Simulation summary

| Crystal | System | Theory | Remark | Result |
|---|---|---|---|---|
| 4H-SiC | Ir replacing Si, 4H polytype, charge 0, spin 1/2, on the hexagonal site of Si, about Cs symmetry, nucleus: Si with 4 C at 1.86 to 1.88 Å, 3.11 Å from the atom with the most spin, mean of 2 alike | HSE06 | - | Voronoi atomic spin population ρ 0.031 electrons; integrated s spin density inside the atomic PAW sphere 0.003 electrons; local p-channel spin population (PAW-sphere projection) 0.002 electrons; N<sub>d</sub>↑ − N<sub>d</sub>↓ in the atom's PAW sphere 0.008 electrons |
| monoclinic HfO<sub>2</sub> | W replacing Hf adjacent to an O-site vacancy, 3-coordinate O site, mean O–Hf bond length 2.08 Å, spin-only moments 1 μB (charge +3) and 2 μB (charge +2) | r2SCAN | the spin is unsure; the pair isn't bound at some charges | ΔQ (+3/+2) 2.14 amu^½ Å; maximum displacement of any atom between the q = +3 and q = +2 geometries 0.13 Å |